First-principles data

At the r2SCAN level, K2 Rb1 Se4 Ta1 (I-42m) shows a non-SOC r2SCAN band gap of 2.30 eV.

At the r2SCAN level, Ge1 Li2 Zn1 (F-43m) shows a non-SOC r2SCAN band gap of 0.29 eV.

According to r2SCAN, N1 S3 Y3 (Pnma) has a non-SOC r2SCAN band gap of 1.82 eV.

According to r2SCAN, Al1 Ca3 N3 (Cmcm) has a non-SOC r2SCAN band gap of 0.55 eV.

At the r2SCAN level, Ag3 La1 S3 (R-3) shows a non-SOC r2SCAN band gap of 1.66 eV.

According to r2SCAN, As4 Ca3 Ge2 (P2_1/c) has a non-SOC r2SCAN band gap of 0.92 eV.

According to r2SCAN, As1 O6 Te1 Tl1 (P312) has a non-SOC r2SCAN band gap of 2.52 eV.

According to r2SCAN, Ac1 Cd2 Na1 O4 (I4/mmm) has a non-SOC r2SCAN band gap of 0.26 eV.

According to r2SCAN, FrAg3O2 (P-3m1) has a non-SOC r2SCAN band gap of 1.60 eV.

According to r2SCAN, Hg1 I4 Na4 (I4/m) has a non-SOC r2SCAN band gap of 4.14 eV.

At the r2SCAN level, C10H8CdN2O2S2 (P21/c) shows a non-SOC r2SCAN band gap of 2.81 eV.

At the r2SCAN level, ordered LiSn0.5Ge0.5Cl3 (R3) shows a non-SOC r2SCAN band gap of 4.17 eV.

At the r2SCAN level, Ag2AlBO4 (I-4) shows a non-SOC r2SCAN band gap of 1.33 eV.

At the r2SCAN level, Ag3 Na1 S4 Ti1 (P-43m) shows a non-SOC r2SCAN band gap of 1.78 eV.

At the r2SCAN level, silver tantalate (R-3) shows a non-SOC r2SCAN band gap of 2.71 eV.

At the r2SCAN level, CdSc2Se4 (Fd-3m) shows a non-SOC r2SCAN band gap of 0.88 eV.

At the r2SCAN level, Cu1 Hf1 In1 S1 Te2 (Cmcm) shows a non-SOC r2SCAN band gap of 0.26 eV.

At the r2SCAN level, C18H10BF2N3 (P-1) shows a non-SOC r2SCAN band gap of 1.52 eV.

At the r2SCAN level, C16H14O4S (P-1) shows a non-SOC r2SCAN band gap of 3.03 eV.

At the r2SCAN level, C4H12O14P2Zn (P-1) shows a non-SOC r2SCAN band gap of 4.86 eV.

According to r2SCAN, Ag2GaBSe4 (I-4) has a non-SOC r2SCAN band gap of 1.34 eV.

When BaTiO3 (P4mm) is measured, the band gap is 3.1 eV (undoped, approximate). At the r2SCAN level, barium titanium oxide (P6_3/mmc) shows a non-SOC r2SCAN band gap of 2.25 eV.

According to r2SCAN, As1 Ba1 S3 (P2_1/c) has a non-SOC r2SCAN band gap of 2.57 eV.

According to r2SCAN, Ca14Zn4Al12O35 (F23) has a non-SOC r2SCAN band gap of 0.29 eV.